Computed values

| Compound | Space group | System | Theory | Mean density of states in a window of roughly ±0.4 eV centred on EF [states/eV per atom] |
|---|---|---|---|---|
| Ta2Se | No. 129 | germanium dopant on a tantalum site (GeTa) (13-fold site), substitution level 1/16 | vdW-DF2 | 0.547 |